Simulation summary

With PBEsol, we obtain for Mg2SSe (I-42d) a V/N of 24.3 Å^3/atom.